DFT results

[ωB97M-V/SMD//B3LYP-D4 with no outer waters] aqueous [Ta(C2F3O2)(OH)4(H2O)], distorted octahedral, singlet, ligand bound by 1 carboxyl O; ligand, in any protonation state: trifluoroacetate: Wiberg bond index between Ta and the carboxyl O of the ligand = 0.37, lowest Ta–OH WBI = 0.93, largest Wiberg index between tantalum and any coordinated OH⁻ = 0.95, Wiberg bond index between tantalum and the aqua ligand = 0.30